First-principles data

Q: What does ωB97M-V//ωB97X-D3(BJ) give for the gas-phase dissociative electron attachment e⁻ + SiBr(NMe2)2 → SiBr(NMe2)⁻ + NMe2 (remark: not checked against measurements)?
A: The 0 K thermochemical threshold energy is 1.49 eV.

Task: estimate the PBE0-D3(BJ)//ωB97X-D3(BJ) result for the gas-phase dissociative electron attachment e⁻ + WO2(OEt)2 → WO(OEt)2⁻ + O (remark: not checked against measurements).
Answer: 0 K thermochemical threshold energy 6.44 eV

Q: What does ωB97M-V//ωB97X-D3(BJ) give for the gas-phase ion-pair formation e⁻ + SiH3(OH) → SiH3⁺ + OH⁻ + e⁻ (remark: not checked against measurements)?
A: The 0 K thermochemical threshold energy is 11.52 eV.

Q: What does PBE0-D3(BJ)//ωB97X-D3(BJ) give for dissociative electron attachment to gas-phase NbCl5(OH2) yielding NbCl4(OH2)⁻ + Cl (remark: not checked against measurements)?
A: The 0 K thermochemical threshold energy is 0.49 eV.

Q: What does r2SCAN-D4//ωB97X-D3(BJ) give for the gas-phase dissociative electron attachment e⁻ + SiCpCl3 → SiCpCl2⁻ + Cl (remark: not checked against measurements)?
A: The 0 K thermochemical threshold energy is 2.17 eV.

Q: What does PBE0-D3(BJ)//ωB97X-D3(BJ) give for the gas-phase ion-pair formation e⁻ + CoCl2(NCMe) → CoCl2⁻ + MeCN⁺ + e⁻ (NCMe: acetonitrile) (remark: not checked against measurements)?
A: The 0 K thermochemical threshold energy is 10.27 eV.

Q: What does ωB97M-V//ωB97X-D3(BJ) give for the gas-phase dissociative electron attachment e⁻ + Ir(C4H6) → Ir⁻ + 1,3-C4H6 (ligand: butadiene) (remark: not checked against measurements)?
A: The 0 K thermochemical threshold energy is 0.61 eV.

Task: estimate the PBE0-D3(BJ)//ωB97X-D3(BJ) result for the gas-phase dissociative ionization e⁻ + BMe3(NMe3) → BMe2(NMe3)⁺ + CH3 + 2 e⁻ (remark: not checked against measurements).
Answer: 0 K thermochemical threshold energy 8.13 eV